Calculated properties

bare Co(0001) slab, surface Co atom (bonded to 9 Co, and to W of the adsorbate; level with the adsorbate-free surface's top heavy atom; one of 2 alike) beside the adsorbed product of the step W(CO)5* → W(CO)4* + CO* (earlier: W(CO)6 dissociates at its bond to CO), adsorbed at a surface density of 1.19 × 10¹⁴ per cm²
functional: r²SCAN on r²SCAN+rVV10 geometries
remark: the product may have lower forms
ground-state Bader charge of Co: -0.12 e
final-state partial charge on Co from Bader analysis, including the charge of the core hole: -0.20 e
local spin moment m_s(Co) in the ground state: 1.79 μ_B
spin magnetic moment localised on the cobalt site with the core-level vacancy present: 0.45 μ_B
CLS_max − CLS_min for Co 2p3/2 over like atoms (initial state): 0.05 eV